Simulation summary

formula  symmetry  system  method  remark  result
baddeleyite (ZrO2)  -  pair made of a chlorine-for-oxygen substitution and the zirconium vacancy, charge -1, at a 3-fold site of O, C1 symmetry, atom: the defect's Cl, with 1 O and 2 Zr as neighbours  r2SCAN  -  highest single-atom vibrational wavenumber with all other atoms frozen 434 cm^-1; Einstein wavenumber along the intermediate principal axis (all other atoms fixed) 199 cm^-1; single-atom vibrational frequency in the softest direction with all other atoms frozen 147 cm^-1
AlN  -  pair made of a hafnium-for-aluminum substitution and an oxygen-for-nitrogen substitution, charge -1, Cs symmetry, atom: the defect's O, with 3 Al and 1 Hf as neighbours  r2SCAN  -  highest single-atom vibrational wavenumber with all other atoms frozen 703 cm^-1; Einstein wavenumber along the intermediate principal axis (all other atoms fixed) 580 cm^-1; single-atom vibrational frequency in the softest direction with all other atoms frozen 468 cm^-1
zinc-blende Si0.5Ge0.5  -  pair made of a fluorine interstitial and an oxygen interstitial, an ordered alloy, charge +1, Cs symmetry, atom: the defect's O, with 1 Si and 1 Ge as neighbours  r2SCAN  -  highest single-atom vibrational wavenumber with all other atoms frozen 844 cm^-1; Einstein wavenumber along the intermediate principal axis (all other atoms fixed) 437 cm^-1; single-atom vibrational frequency in the softest direction with all other atoms frozen 196 cm^-1
orthorhombic Si2N2O  Cmc21  pair made of an aluminum-for-silicon substitution and a fluorine-for-oxygen substitution, charge 0, C1 symmetry, atom: the defect's Al, with 3 N and 1 F as neighbours  HSE06 at r2SCAN's lattice  -  highest single-atom vibrational wavenumber with all other atoms frozen 586 cm^-1
monoclinic HfO2  P21/c  Nb on Hf's site next to Si on Hf's site, charge -1, C1 symmetry, atom: the defect's Si, with 5 O as neighbours  PBEsol at r2SCAN's lattice  -  highest single-atom vibrational wavenumber with all other atoms frozen 508 cm^-1
c-BN  -  pair made of a carbon-for-nitrogen substitution and a hydrogen interstitial, charge 0, Cs symmetry, atom: the defect's H, with 1 C and 2 B as neighbours  r2SCAN  -  highest single-atom vibrational wavenumber with all other atoms frozen 3117 cm^-1; Einstein wavenumber along the intermediate principal axis (all other atoms fixed) 1620 cm^-1; single-atom vibrational frequency in the softest direction with all other atoms frozen 464 cm^-1
molybdenite (MoS2)  P63/mmc  pair made of a nitrogen-for-sulfur substitution and a nitrogen-for-sulfur substitution, 2H polytype, at the measured lattice, charge 0, D3h symmetry, atom: one of the defect's two N, with 1 N and 3 Mo as neighbours  r2SCAN  the structure may be metastable in r2SCAN  highest single-atom vibrational wavenumber with all other atoms frozen 639 cm^-1; Einstein wavenumber along the intermediate principal axis (all other atoms fixed) 636 cm^-1; single-atom vibrational frequency in the softest direction with all other atoms frozen 590 cm^-1
4H-SiC  -  pair made of a magnesium-for-silicon substitution and a vanadium-for-silicon substitution, 4H polytype, charge +1, Cs symmetry, atom: the defect's Mg, with 4 C as neighbours  r2SCAN  -  highest single-atom vibrational wavenumber with all other atoms frozen 377 cm^-1; Einstein wavenumber along the intermediate principal axis (all other atoms fixed) 349 cm^-1; single-atom vibrational frequency in the softest direction with all other atoms frozen 304 cm^-1
ZnO  -  pair made of a nitrogen-for-oxygen substitution and a sodium-for-zinc substitution, charge +2, C1 symmetry, atom: the defect's N, with 1 O, 2 Zn and 1 Na as neighbours  r2SCAN  -  highest single-atom vibrational wavenumber with all other atoms frozen 1071 cm^-1; Einstein wavenumber along the intermediate principal axis (all other atoms fixed) 418 cm^-1; single-atom vibrational frequency in the softest direction with all other atoms frozen 177 cm^-1
cubic Y2O3  -  pair made of a calcium-for-yttrium substitution and a silicon-for-yttrium substitution, charge +1, C1 symmetry, atom: the defect's Si, with 4 O as neighbours  r2SCAN  -  highest single-atom vibrational wavenumber with all other atoms frozen 601 cm^-1; Einstein wavenumber along the intermediate principal axis (all other atoms fixed) 575 cm^-1; single-atom vibrational frequency in the softest direction with all other atoms frozen 554 cm^-1
cubic Sc2O3  -  pair made of an aluminum-for-scandium substitution and a nitrogen-for-oxygen substitution, charge 0, C1 symmetry, atom: the defect's N, with 1 Al, 3 Sc and 2 O as neighbours  PBEsol at r2SCAN's lattice  -  highest single-atom vibrational wavenumber with all other atoms frozen 546 cm^-1
cubic C  Fd-3m  pair made of a substitutional nitrogen atom and a substitutional oxygen atom, charge -1, Cs symmetry, atom: the defect's N, with 3 C as neighbours  r2SCAN  -  highest single-atom vibrational wavenumber with all other atoms frozen 1024 cm^-1; Einstein wavenumber along the intermediate principal axis (all other atoms fixed) 982 cm^-1; single-atom vibrational frequency in the softest direction with all other atoms frozen 746 cm^-1
GaAs  -  pair made of a sulfur-for-arsenic substitution and a silicon-for-gallium substitution, charge 0, C3v symmetry, atom: the defect's Si, with 3 As as neighbours  r2SCAN  -  highest single-atom vibrational wavenumber with all other atoms frozen 281 cm^-1; Einstein wavenumber along the intermediate principal axis (all other atoms fixed) 279 cm^-1; single-atom vibrational frequency in the softest direction with all other atoms frozen 257 cm^-1
Cu2O  Pn-3m  N on O's site next to interstitial H, charge 0, Cs symmetry, atom: the defect's N, with 1 H and 4 Cu as neighbours  r2SCAN  the structure may be metastable in r2SCAN  highest single-atom vibrational wavenumber with all other atoms frozen 881 cm^-1; Einstein wavenumber along the intermediate principal axis (all other atoms fixed) 644 cm^-1; single-atom vibrational frequency in the softest direction with all other atoms frozen 501 cm^-1